delta-molybdenum mononitride (P63mc, No. 186) | revPBE | magnetization M: 0.00 μB per atom
K2FeGe3Se8 (P21, No. 4) | PBE+U | magnetization M: 0.00 μB per atom
double perovskite Ba2YbTaO6 | HSE06+D3 | magnetization M: 0.10 μB per atom
pyrite-type MnSe2 (Pa-3) | revPBE (remark: in its own antiferromagnetic order) | magnetization M: 0.00 μB per atom; vs measured: MnSe2 (P-3m1): saturation moment per atom = 1.3 μB (monolayer, film, approximate, MBE-grown on GaSe-seeded GaAs)